Simulation summary

melt-quenched amorphous Si0.5Mg0.27Y0.23O1.615 by r²SCAN (remark: a learned potential made the glass) => static dielectric constant ε0 8.53
amorphous Hf38La33Si29 oxide by r2SCAN with HSE06's shift (remark: a learned potential made the glass) => calculated optical band gap (Tauc) 5.86 eV, real part of the refractive index at 633 nm 1.901
melt-quenched amorphous As0.08Se0.92 by r²SCAN (remark: a learned potential made the glass) => static dielectric constant ε0 9.15
amorphous In57Ge25Sn18 oxide by r²SCAN (remark: a learned potential made the glass) => static dielectric constant ε0 13.1
melt-quenched amorphous silicon calcium yttrium oxynitride (Ca/(Si+Ca+Y) = 0.17, Y/(Si+Ca+Y) = 0.11, N/(N+O) = 0.39) by r²SCAN (remark: a learned potential made the glass) => static dielectric constant ε0 9.26
melt-quenched amorphous aluminum zirconium oxynitride (Zr/(Al+Zr) = 0.43, N/(N+O) = 0.2) by r²SCAN (remark: a learned potential made the glass) => static dielectric constant ε0 16.1
melt-quenched amorphous Si-H-N (40 at.% H and 15 at.% N, balance Si, 2.065 g/cm3) by r²SCAN (remark: a learned potential made the glass) => static dielectric constant ε0 8.87
melt-quenched amorphous aluminum hafnium oxynitride (Hf/(Al+Hf) = 0.27, N/(N+O) = 0.17) by r2SCAN with HSE06's shift (remark: a learned potential made the glass) => calculated optical band gap (Tauc) 4.58 eV, real part of the refractive index at 633 nm 1.894
melt-quenched amorphous Ta0.31Hf0.28Ti0.21Ge0.2O2.155 by r2SCAN+rVV10 (remark: a learned potential made the glass) => mass density (ρ) 6.602 g/cm³, Young's modulus 93.7 GPa, mean number of nearest neighbours around a cation 5.53, average bond distance 1.966 Å, per-atom formation energy -3.01 eV/atom
melt-quenched amorphous Ge0.05Si0.21Te0.1Se0.64 by r2SCAN with HSE06's shift (remark: a learned potential made the glass; this method failed a lab check: Tauc gap, between like materials) => calculated optical band gap (Tauc) 1.64 eV
melt-quenched amorphous Si0.65Mg0.28Zr0.07O1.72 by r²SCAN (remark: a learned potential made the glass) => static dielectric constant ε0 6.21
melt-quenched amorphous Hf0.88Nb0.12O2.06 by r²SCAN (remark: a learned potential made the glass) => static dielectric constant ε0 21.7
melt-quenched amorphous Hf0.83Si0.17O2 by r²SCAN (remark: a learned potential made the glass) => static dielectric constant ε0 16.2
melt-quenched amorphous Ti0.52La0.28Al0.2O1.76 by r2SCAN with HSE06's shift (remark: a learned potential made the glass) => calculated optical band gap (Tauc) 4.46 eV, real part of the refractive index at 633 nm 2.121
melt-quenched amorphous Si-H-N (36 at.% H and 19 at.% N, balance Si, 2.043 g/cm3) by r2SCAN+rVV10 (remark: a learned potential made the glass) => Young's modulus 73.7 GPa, average bond distance 2.021 Å, per-atom formation energy -0.254 eV/atom, hydrostatic stress (compression positive) 1.2 GPa
melt-quenched amorphous C-H (5 at.% H, balance C, 3.084 g/cm3) by r2SCAN+rVV10 (remark: a learned potential made the glass) => Young's modulus 711 GPa, mean coordination number 3.69, average bond distance 1.520 Å, per-atom formation energy 0.553 eV/atom, hydrostatic stress (compression positive) 12 GPa
amorphous Hf78La17Mg5 oxide by r2SCAN with HSE06's shift (remark: a learned potential made the glass) => calculated optical band gap (Tauc) 5.37 eV, real part of the refractive index at 633 nm 2.075
melt-quenched amorphous In0.88Hf0.12O1.56 by r²SCAN (remark: a learned potential made the glass) => static dielectric constant ε0 17.4
melt-quenched amorphous Ge0.07Te0.55Se0.38 by r2SCAN+rVV10 (remark: a learned potential made the glass) => mass density (ρ) 5.183 g/cm³, Young's modulus 17.1 GPa, mean coordination number 2.31, average bond distance 2.630 Å, per-atom formation energy 0.0518 eV/atom
melt-quenched amorphous As0.26Se0.69S0.05 by r2SCAN with HSE06's shift (remark: a learned potential made the glass) => real part of the refractive index at 1550 nm 2.730
melt-quenched amorphous Hf0.35Lu0.29Al0.2Si0.16O1.755 by r2SCAN+rVV10 (remark: a learned potential made the glass) => mass density (ρ) 7.153 g/cm³, Young's modulus 128 GPa, mean number of nearest neighbours around a cation 5.59, average bond distance 2.051 Å, per-atom formation energy -3.52 eV/atom
melt-quenched amorphous silicon barium oxynitride (Ba/(Si+Ba) = 0.35, N/(N+O) = 0.54) by r2SCAN+rVV10 (remark: a learned potential made the glass) => mass density (ρ) 4.038 g/cm³, Young's modulus 83.8 GPa, mean number of nearest neighbours around a cation 5.18, average bond distance 2.291 Å, per-atom formation energy -2.06 eV/atom
melt-quenched amorphous silicon boron oxynitride (B/(Si+B) = 0.3, N/(N+O) = 0.31) by r²SCAN (remark: a learned potential made the glass) => static dielectric constant ε0 4.78
amorphous Zn62Sn30In8 oxide by r2SCAN+rVV10 (remark: a learned potential made the glass) => mass density (ρ) 6.142 g/cm³, Young's modulus 106 GPa, mean number of nearest neighbours around a cation 4.87, average bond distance 2.038 Å, per-atom formation energy -1.65 eV/atom